Computed values

| Formula | Space group | Case | Functional | Result |
|---|---|---|---|---|
| anti-Ruddlesden-Popper Sr4P2O | I4/mmm, tetragonal | - | r²SCAN+rVV10 | enthalpy of formation -1.81 eV/atom |
| Ca3 F40 Hg1 Ti8 | Cm, monoclinic | - | PBE0 | calculated energy gap 7.18 eV |
| BaCaAl4O8 | Imm2 | - | HSE06 | magnetic moment per atom 0.00 μB per atom |
| BaBiHf7O16 | P1 | - | r²SCAN0 | magnetic moment per atom 0.04 μB per atom |
| C3 Ti1 V2 | C2/m, monoclinic | (1 3 1) surface plane | r2SCAN | electron work function 4.03 eV |
| Cu1 In1 S1 Te1 | I212121, orthorhombic | - | r2SCAN | magnetic moment per atom 0.00 μB per atom |
| Al9 Ni2 Sr3 | Immm, orthorhombic | - | r²SCAN+rVV10 | volume per atom 20.9 Å³/atom |
| Ba3 Ca1 O8 Pb2 | Pm, monoclinic | - | r2SCAN | volume per atom 17.0 Å³/atom |